hafnium zirconium oxide Hf<sub>7</sub>ZrO<sub>16</sub> [P1, triclinic]; r2SCAN with independent particles and G0W0's gap, at long wavelengths; static birefringence Δn (IPA) 0.048; static refractive index in the independent-particle approximation 2.07
Ge<sub>7</sub>Se<sub>8</sub> [Amm2, orthorhombic]; r2SCAN with independent particles and HSE06's gap, at long wavelengths; static birefringence Δn (IPA) 0.328; static refractive index in the independent-particle approximation 2.99
DySF [P4/nmm, tetragonal]; r2SCAN+rVV10 with independent particles and HSE06's gap, at long wavelengths; static birefringence Δn (IPA) 0.188; static refractive index in the independent-particle approximation 2.32
NbMoO4 [P-421m]; r2SCAN+U with independent particles and r2SCAN+U's gap, at long wavelengths; static birefringence Δn (IPA) 0.146; static refractive index in the independent-particle approximation 2.58
Hg<sub>2</sub>AsO<sub>3</sub> [P-31m, trigonal]; r2SCAN with independent particles and HSE06's gap, at long wavelengths; static birefringence Δn (IPA) 1.066; static refractive index in the independent-particle approximation 2.27
zirconium molybdenum sulfide ZrMo<sub>6</sub>S<sub>8</sub> [P-1, triclinic]; an independent-particle absorption spectrum (r2SCAN, shifted to HSE06's gap); static birefringence Δn (IPA) 0.291; polarization anisotropy of the absorption onset 0.14 eV; static refractive index in the independent-particle approximation 4.15; high-frequency dielectric constant ε<sub>∞</sub> in the independent-particle approximation 17.20; theoretical maximum solar cell efficiency for a film 100 nm thick 22.1 %; theoretical optical absorption edge minus bandgap 0.15 eV
calcium gold oxide CaAuO<sub>2</sub> [Cmce, orthorhombic]; r2SCAN with independent particles and HSE06's gap, at long wavelengths; static birefringence Δn (IPA) 0.583; static refractive index in the independent-particle approximation 2.51
LiCa<sub>3</sub>Mg<sub>5</sub>P<sub>5</sub>S [P3m1, trigonal]; r2SCAN with independent particles and G0W0's gap, at long wavelengths; static birefringence Δn (IPA) 0.029; static refractive index in the independent-particle approximation 2.43
MoO<sub>2</sub>Cl<sub>2</sub> [Cc, monoclinic]; r2SCAN with independent particles and HSE06's gap, at long wavelengths; static birefringence Δn (IPA) 0.269; static refractive index in the independent-particle approximation 2.12
CuO [Pbcm]; r2SCAN+U with independent particles and r2SCAN+U's gap, at long wavelengths; static birefringence Δn (IPA) 0.596; static refractive index in the independent-particle approximation 2.70 [experiment: CuO (C2/c): refractive index = 2.7 (at 632.8 nm); CuO (tenorite, C2/c): size of the birefringence = 0.54 (single crystal)]
DyTaN2S [P3m1]; r2SCAN with independent particles and G0W0's gap, at long wavelengths; static birefringence Δn (IPA) 0.054; static refractive index in the independent-particle approximation 2.84
GaAl2Sb3 [Cc]; r2SCAN with independent particles and HSE06's gap, at long wavelengths; static birefringence Δn (IPA) 0.008; static refractive index in the independent-particle approximation 3.29
LiLuMg18Se16S4 [P4/mmm]; r2SCAN with independent particles and G0W0's gap, at long wavelengths; static birefringence Δn (IPA) 0.000; static refractive index in the independent-particle approximation 2.28